[a collision-limit estimate on PBE0-D3(BJ)] gas-phase reaction InMe2(NEt2) → InMe(NEt2) + Me (remark: not checked against measurements): log10(k∞,max/s⁻¹) at 200 °C = -9.9, log10(k∞,max/s⁻¹) at 300 °C = -5.0, log10(k∞,max/s⁻¹) at 400 °C = -1.5
[r2SCAN-D4//ωB97X-D3(BJ)] gas-phase dissociative electron attachment e⁻ + SiBr(OMe)3 → SiBr(OMe)2 + OCH3⁻ (remark: not checked against measurements): thermochemical threshold at 0 K = 3.43 eV
[r2SCAN+rVV10//rev-vdW-DF2] CHCCHCHC adsorbed on the W (110) facet (remark: the same calculation in rev-vdW-DF2 missed its lab check): formation energy relative to CH4(g) and H2(g) = 3.12 eV
[a collision-limit estimate on ωB97M-V//PBE0-D3(BJ)] gas-phase reaction CuCp(N2) → CuCp + N2 (remark: not checked against measurements; unsure, as CCSD(T) disagrees): log10(k∞,max/s⁻¹) at 200 °C = 7.4, log10(k∞,max/s⁻¹) at 300 °C = 9.2, log10(k∞,max/s⁻¹) at 400 °C = 10.4